First-principles data

## 4H-SiC, Fe_i, 4H polytype, charge state +2
r²SCAN results
radial distance R of the 3 nearest Si atoms from Fe: 2.11 Å
Fe–Si stretching force constant for the 3 nearest Si neighbors: 13.4 eV/Å²
radial distance R of the 3 nearest C atoms from Fe: 2.13 Å
Fe–C stretching force constant for the 3 nearest C neighbors: 5.8 eV/Å²
iron–carbon separation for the 4th to 6th closest neighbouring carbon atoms: 2.18 Å
bond-stretching force constant k between Fe and its 4th through 6th closest C atoms: 3.8 eV/Å²

## diamond cubic Si, Fe_Si, -1 charge state with 1 unpaired e⁻
GGA-PBEsol results
remark: rough, as its electronic state depends on the k-points
minimum iron–silicon separation r_min: 2.22 Å
spring constant for stretching between iron and the closest silicon atom: 9.7 eV/Å²
Fe–Si distance (2nd to 4th nearest Si atoms): 2.23 Å
bond-stretching force constant between iron and each of its 2nd to 4th closest silicon atoms: 8.7 eV/Å²

## zinc-blende Ge0.5Si0.5, Fe_Ge, ordered structure, neutral charge state
r²SCAN results
radial distance R of the 4 nearest Si atoms from Fe: 2.25 Å
Fe–Si stretching force constant for the 4 nearest Si neighbors: 8.6 eV/Å²